Simulation summary

Cd2Hg2STe3 (010) [No. 8], 6.7 Å thin film by r2SCAN → calculated smallest direct gap 1.312 eV
Ga3B2NP4 [R3m], (11-20) surface, 3.4 Å film by PBEsol → calculated smallest direct gap 1.812 eV